MoCo3Al2 [P4/mmm], (101) slab, 7.9 Å thin film by LDA (remark: doubtful: it includes the strain energy of another functional's geometry) → specific surface energy 3.17 J m-2